DFT results

Na5CeO4 (No. 12) by r2SCAN+U => atomic volume 17.1 Å³/atom
PaHCl2 (No. 194) by r2SCAN+rVV10 => magnetic moment 0.50 μ_B/atom
Ba2PdPtIn4 (Amm2) by DFT-r2SCAN => Ba 5p orbital occupancy per atom 5.9, occupied Ba 5p band centre relative to EF -13.96 eV, Pd 4d orbital occupancy per atom 9.4, occupied Pd 4d band centre relative to EF -3.13 eV, Pt 5d orbital occupancy per atom 9.2, occupied Pt 5d band centre relative to EF -3.16 eV
GaTh5Se4 (I4/m) by r2SCAN+rVV10 => spectral width of the hyperbolic regime 0.00 eV, interband ε2 averaged over 800–2500 nm 31
KMnInF6 (No. 163) by DFT-HSE06 => largest sphere-integrated Mn moment magnitude 4.29 μ_B
InRhTeO6 (P-31c) by DFT-r2SCAN => ratio of bulk modulus to shear modulus 2.11, longitudinal wave speed cL 6.42 km/s, transverse sound velocity 3.46 km/s, average sound velocity 3.86 km/s, Debye temperature (ΘD) 506 K, theoretical minimum κL 1.4 W/mK
Ca2Au5Zn5 (No. 47) by DFT-r2SCAN => elastic modulus c44 31.4 GPa, elastic modulus c55 31.4 GPa, elastic modulus c66 29.6 GPa
FeNi3P2 (No. 72) by DFT-r2SCAN => elastic modulus c44 44.2 GPa, elastic modulus c55 66.6 GPa, elastic modulus c66 58.1 GPa
K4Na2Pd(HIO6)2·8H2O (P-1) by DFT-HSE06 => calculated smallest direct gap 3.90 eV, calculated band gap with SOC 3.78 eV, calculated smallest direct gap including spin–orbit coupling (SOC) 3.80 eV
EuPdPt (Imma) by DFT-r2SCAN => average volume of europium atoms by Bader partitioning 18.1 Å3, average volume of palladium atoms by Bader partitioning 18.6 Å3, average volume of platinum atoms by Bader partitioning 21.4 Å3
RhO (P42/mmc) by DFT-r2SCAN => ΔHf -0.67 eV/atom [experimental value: RhO (phase not stated): formation enthalpy = -21.7 kcal/mol (298 K)]
Sc2Fe3Ge4 (Fmmm) by DFT-r2SCAN => shear modulus of elasticity 70.8 GPa, elastic modulus 173 GPa, Poisson's ratio 0.22, crystal density 6.52 g/cm^3, hydrostatic bulk modulus 104 GPa, universal anisotropy 0.16
NiZn2 (No. 123) by DFT-r2SCAN => lightness (L*) 79, colour parameter a* -1, b* (CIELAB color) 15, colour coordinate C* (CIELAB) 15
CaNiTa2N4 (No. 63) by DFT-r2SCAN => ΔHf -1.10 eV/atom
Ta5Mn (No. 65) by DFT-r2SCAN => worst-axis resistivity scaling figure of merit ρ0 × λ 14.5 ×10⁻¹⁶ Ω m²
KBr2F8 (C2/m) by r2SCAN+rVV10 => calculated smallest direct gap 0.51 eV